Pt3Al2Si4 (P-3m1)
functional: r2SCAN
modulus of rigidity (G): 36 GPa
modulus of elasticity: 102 GPa